| Formula | Symmetry | Case | Method | Remark | Result |
|---|---|---|---|---|---|
| Pd2In3 | P-3m1 | Hf substituting for Pd, 1 in 12 | r²SCAN | - | density of states within about 0.4 eV of the Fermi level 0.325 states/eV per atom |
| iron digermanide (FeGe2) | I4/mcm | Fe-site Sb, 1 in 8 | r2SCAN+rVV10 | - | density of states within about 0.4 eV of the Fermi level 0.434 states/eV per atom; spin polarisation near the Fermi level -1.17 %; net spin moment of the cell 13.71 μB; largest spin moment on one atom 2.508 μB |
| double perovskite MgLa2GeO6 | - | Ge-site Re, 1 in 4 | GGA-PBEsol | doubtful: two programs disagree under PBEsol | substitution energy 2.00 eV |
| SrCaAs2P4 | P1 | - | r²SCAN | - | transverse speed of sound in a polycrystal 2.808 km/s; elastic Debye temperature 328.1 K |
| TlSe-type thallium indium telluride | - | (101) surface plane, 8.1 Å film | HSE | - | ionization energy 5.09 eV |
| molybdenum mononitride (MoN) | Pm-3m | neutral C at an interstitial site, 24-atom cell | r2SCAN+SOC | - | density of states within about 0.4 eV of the Fermi level 0.331 states/eV per atom |
| Mg3PtAl3Ge2 | P-62m | (10-10) surface, 17.5 Å film | optB88-vdW | - | density of states within about 0.2 eV of the Fermi level 0.244 states/eV per atom |
| intermetallic La12AgAl3 | P4/mmm | Al-site Cd (site 2 of 2), 1 in 6 | r2SCAN+SOC | - | density of states within about 0.4 eV of the Fermi level 1.212 states/eV per atom |
| LiCaCl3 | R3c | - | TASK | - | theoretical widest gap near the Fermi level 7.877 eV; theoretical gap between filled and empty levels 7.877 eV |
| lead tin sulfide PbSnS2 | Pmmn | (010) surface plane, 8.8 Å film | r²SCAN | doubtful: it includes the strain energy of another functional's geometry | surface energy 0.23 J/m² |
| Ti4C3O | R-3m | - | PBEsol+DMFT | - | largest lasting moment of a d shell in the paramagnet 0.090 μB; largest instantaneous moment of a d shell 1.514 μB; mass enhancement of the quasiparticles 1.138 |
| gold (Au) | R-3m | (0001) surface plane, 21.4 Å film | r²SCAN | - | density of states within about 0.2 eV of the Fermi level 0.290 states/eV per atom |